r2SCAN+D4 gives cuprous aluminum tetrabromide in P-42c a magnetization M of 0.00 μB/atom.

r2SCAN+rVV10 predicts that ScHfI6 in P-31m has a magnetization M of 0.00 μB/atom.

r²SCAN gives ZnPtCa$_{2}$ in Fm-3m a magnetization M of 0.00 μB/atom.

r2SCAN+rVV10 gives Zr$_{2}$Br$_{3}$Cl$_{3}$ in P-62m a magnetization M of 0.00 μB/atom.